HfO2(-111) (monoclinic), bare then modified, O ⟶ 2 F at 0.8 nm⁻², recoil ejection of F from the surface, kick along the outward normal to the F atom, which has 3 F-Hf bonds to the surface and is outermost, 1.31 nm² cell at 0 K by r2SCAN molecular dynamics (remark: not checked against measurements; it probably comes clear as an ion, and the cost of making it neutral is counted) -> estimated asymptotic outward kinetic energy of F for an initial recoil energy of 7.889 eV 0.12 eV